Calculated properties

chlorinated rutile TiO2(110), with 2.6 terminal Cl and 2.6 bridging Cl per nm², surface O atom (bonded to 2 Ti; 1.2 Å below the surface's top heavy atom; one of 3 alike) by r²SCAN+rVV10 → smallest bond length d(O–Ti) 1.78 Å, maximum bond distance r_max(O–Ti) 1.82 Å